Computed values

Mn5Si (P-62m) by PET-OMat-S (machine-learned potential) → lowest zone-center optical phonon frequency (negative if imaginary) 134.8 cm⁻¹
Zn$_{4}$MgSe$_{5}$ (I$\bar{4}$) by DFT-PBEsol → lowest zone-center optical phonon frequency (negative if imaginary) 72.22 cm⁻¹
AuNi$_{2}$PtSc$_{4}$ (R$\bar{3}$m) by DFT-PBEsol → lowest zone-center optical phonon frequency (negative if imaginary) 51.63 cm⁻¹
NiSc$_{2}$La (P4/mmm) by SevenNet-l3i5 (machine-learned potential) → lowest zone-center optical phonon frequency (negative if imaginary) 25.09 cm⁻¹